{"formula": "amorphous In44Sn23W20Mg13 oxide", "xc": "r²SCAN", "remark": "a learned potential made the glass", "static dielectric constant": 15.4}
{"formula": "Ge–As–Se glass (29.5 at.% Ge, 20 at.% As and 50.5 at.% Se)", "xc": "a learned potential", "mass density [g/cm^3]": 4.349, "atomic density [atoms/nm³]": 34.33, "mean coordination number": 2.799}
{"formula": "Al-La-Hf-Si-O-N glass (cation ratio Al:La:Hf:Si = 49:29:13:9, N/(N+O) = 0.25)", "xc": "r²SCAN", "remark": "a learned potential made the glass", "static dielectric constant": 15.2}
{"formula": "SiN glass (atomic ratio Si:N = 89:11, 2.271 g/cm3)", "xc": "r2SCAN+rVV10", "remark": "a learned potential made the glass", "elastic modulus [GPa]": 114, "average bond length [angstrom]": 2.279, "formation energy [eV per atom]": 0.0946, "pressure [GPa]": -2.8}
{"formula": "Si-Ca-Y-O-N glass (cation ratio Si:Ca:Y = 72:17:11, N/(N+O) = 0.33)", "xc": "r2SCAN+rVV10", "remark": "a learned potential made the glass", "mass density [g/cm^3]": 2.994, "elastic modulus [GPa]": 107, "mean cation coordination number": 4.60, "average bond length [angstrom]": 1.951, "formation energy [eV per atom]": -2.47}
{"formula": "LaBaOx glass (La:Ba = 55:45)", "xc": "r2SCAN+rVV10", "remark": "a learned potential made the glass", "mass density [g/cm^3]": 5.760, "elastic modulus [GPa]": 49.5, "mean cation coordination number": 5.70, "average bond length [angstrom]": 2.544, "formation energy [eV per atom]": -3.28}
{"formula": "AlBCaOx glass (Al:B:Ca = 51:28:21)", "xc": "r2SCAN+rVV10", "remark": "a learned potential made the glass", "mass density [g/cm^3]": 2.740, "elastic modulus [GPa]": 82.5, "mean cation coordination number": 4.45, "average bond length [angstrom]": 1.899, "formation energy [eV per atom]": -3.08}
{"formula": "GeTe glass (atomic ratio Ge:Te = 40:60)", "xc": "r2SCAN+D3", "remark": "a learned potential made the glass", "formation energy [eV per atom]": 0.0421}
{"formula": "HfSiWOx glass (Hf:Si:W = 57:23:20)", "xc": "r2SCAN+rVV10", "remark": "a learned potential made the glass", "mass density [g/cm^3]": 6.608, "elastic modulus [GPa]": 74.6, "mean cation coordination number": 5.40, "average bond length [angstrom]": 1.965, "formation energy [eV per atom]": -3.15}
{"formula": "Zr-Hf-O-N glass (cation ratio Zr:Hf = 91:9, N/(N+O) = 0.29)", "xc": "r2SCAN+rVV10", "remark": "a learned potential made the glass", "mass density [g/cm^3]": 5.920, "elastic modulus [GPa]": 140, "mean cation coordination number": 6.15, "average bond length [angstrom]": 2.147, "formation energy [eV per atom]": -3.04}
{"formula": "InZnAlOx glass (In:Zn:Al = 51:29:20)", "xc": "r2SCAN with HSE06's shift", "remark": "a learned potential made the glass", "refractive index at a wavelength of 633 nm": 2.021}
{"formula": "AlMgOx glass (Al:Mg = 67:33)", "xc": "r2SCAN with HSE06's shift", "remark": "a learned potential made the glass", "calculated band gap energy by the Tauc method [eV]": 5.14, "refractive index at a wavelength of 633 nm": 1.654}
{"formula": "amorphous Al71Si22Hf7 oxide", "xc": "r2SCAN with HSE06's shift", "remark": "a learned potential made the glass", "calculated band gap energy by the Tauc method [eV]": 6.11, "refractive index at a wavelength of 633 nm": 1.668}
{"formula": "amorphous Sb30Ge9Se61", "xc": "r2SCAN with HSE06's shift", "remark": "a learned potential made the glass", "refractive index at a wavelength of 1550 nm": 3.093}
{"formula": "SiCaOx glass (Si:Ca = 65:35)", "xc": "r²SCAN", "remark": "a learned potential made the glass", "static dielectric constant": 6.79}
{"formula": "As–Te–Se glass (5 at.% As, 88 at.% Te and 7 at.% Se)", "xc": "r2SCAN+rVV10", "remark": "a learned potential made the glass", "mass density [g/cm^3]": 5.704, "elastic modulus [GPa]": 19.3, "mean coordination number": 2.31, "average bond length [angstrom]": 2.810, "formation energy [eV per atom]": 0.121}
{"formula": "amorphous Hf82Al10Mg8 oxynitride with 15% N", "xc": "r2SCAN+rVV10", "remark": "a learned potential made the glass", "mass density [g/cm^3]": 8.901, "elastic modulus [GPa]": 154, "mean cation coordination number": 6.04, "average bond length [angstrom]": 2.097, "formation energy [eV per atom]": -3.31}
{"formula": "Si-Ca-Mg-O-N glass (cation ratio Si:Ca:Mg = 50:32:18, N/(N+O) = 0.47)", "xc": "r2SCAN with HSE06's shift", "remark": "a learned potential made the glass", "calculated band gap energy by the Tauc method [eV]": 4.83, "refractive index at a wavelength of 633 nm": 1.846}
{"formula": "TaZrPbOx glass (Ta:Zr:Pb = 44:37:19)", "xc": "r2SCAN+rVV10", "remark": "a learned potential made the glass", "mass density [g/cm^3]": 7.200, "elastic modulus [GPa]": 81.8, "mean cation coordination number": 6.07, "average bond length [angstrom]": 2.148, "formation energy [eV per atom]": -3.05}
{"formula": "SiTaHfOx glass (Si:Ta:Hf = 37:34:29)", "xc": "r²SCAN", "remark": "a learned potential made the glass", "static dielectric constant": 9.78}
{"formula": "ZrHfLaOx glass (Zr:Hf:La = 41:37:22)", "xc": "r2SCAN with HSE06's shift", "remark": "a learned potential made the glass", "calculated band gap energy by the Tauc method [eV]": 5.23, "refractive index at a wavelength of 633 nm": 2.116}
{"formula": "SiCaAlOx glass (Si:Ca:Al = 71:21:8)", "xc": "r2SCAN+rVV10", "remark": "a learned potential made the glass", "mass density [g/cm^3]": 2.490, "elastic modulus [GPa]": 66.5, "mean cation coordination number": 4.40, "average bond length [angstrom]": 1.852, "formation energy [eV per atom]": -3.08}
{"formula": "amorphous Si68Ca32 oxynitride with 23% N", "xc": "r²SCAN", "remark": "a learned potential made the glass", "static dielectric constant": 8.61}
{"formula": "hafnium titanium oxide glass (Hf0.5Ti0.5O2)", "xc": "r²SCAN", "remark": "a learned potential made the glass", "static dielectric constant": 24.5}